DFT results

La2O2Se (P63/mmc); r2SCAN (remark: without LO-TO splitting); ω_max(Γ) 519 cm-1